Calculated properties

ordered Ba0.25Sr0.75NbO3 (P4/mmm, No. 123) by r²SCAN (remark: metallic, and in good metals electrons carry most of the heat) → K/μ 2.02, speed of sound (longitudinal) 7.10 km/s, sound velocity vT (shear mode) 3.88 km/s, average acoustic velocity 4.32 km/s, ΘD 543 K, theoretical minimum κL 1.5 W m⁻¹ K⁻¹
Pd4As3Se5 (R3, No. 146) by r²SCAN (remark: metallic, and in good metals electrons carry most of the heat) → K/μ 2.92, speed of sound (longitudinal) 4.45 km/s, sound velocity vT (shear mode) 2.16 km/s, average acoustic velocity 2.43 km/s, ΘD 268 K, theoretical minimum κL 0.67 W m⁻¹ K⁻¹
ordered Sr0.5Ca0.5 (Pmmn, No. 59) by r²SCAN (remark: metallic, and in good metals electrons carry most of the heat) → K/μ 2.00, speed of sound (longitudinal) 3.35 km/s, sound velocity vT (shear mode) 1.83 km/s, average acoustic velocity 2.04 km/s, ΘD 166 K, theoretical minimum κL 0.29 W m⁻¹ K⁻¹
V6Cr5Al (Immm, No. 71) by r²SCAN (remark: metallic, and in good metals electrons carry most of the heat) → K/μ 2.13, speed of sound (longitudinal) 5.69 km/s, sound velocity vT (shear mode) 3.06 km/s, average acoustic velocity 3.41 km/s, ΘD 433 K, theoretical minimum κL 1.2 W m⁻¹ K⁻¹
Hf2GeAs (R-3m) by r²SCAN (remark: metallic, and in good metals electrons carry most of the heat) → K/μ 1.72, speed of sound (longitudinal) 4.64 km/s, sound velocity vT (shear mode) 2.65 km/s, average acoustic velocity 2.95 km/s, ΘD 324 K, theoretical minimum κL 0.76 W m⁻¹ K⁻¹
NbV2Ru (Fm-3m, No. 225) by r²SCAN (remark: metallic, and in good metals electrons carry most of the heat) → K/μ 2.45, speed of sound (longitudinal) 6.41 km/s, sound velocity vT (shear mode) 3.30 km/s, average acoustic velocity 3.69 km/s, ΘD 453 K, theoretical minimum κL 1.2 W m⁻¹ K⁻¹
BaY4Al5 (P4/mmm, No. 123) by r²SCAN (remark: metallic, and in good metals electrons carry most of the heat) → K/μ 1.81, speed of sound (longitudinal) 4.75 km/s, sound velocity vT (shear mode) 2.68 km/s, average acoustic velocity 2.98 km/s, ΘD 302 K, theoretical minimum κL 0.65 W m⁻¹ K⁻¹
YMg3Rh4 (P4/mmm) by r²SCAN (remark: metallic, and in good metals electrons carry most of the heat) → K/μ 2.08, speed of sound (longitudinal) 5.21 km/s, sound velocity vT (shear mode) 2.82 km/s, average acoustic velocity 3.14 km/s, ΘD 371 K, theoretical minimum κL 0.95 W m⁻¹ K⁻¹